Computed values

formula	symmetry	method	result
KMnCrTe2	I-4m2	r²SCAN+rVV10	density ρ 4.75 g/cm^3; ΔE vs. competing phases 24 meV per atom; cohesive energy of the solid 3.35 eV per atom
Cs2LuAlO4	P21	r2SCAN	calculated band-gap energy 4.21 eV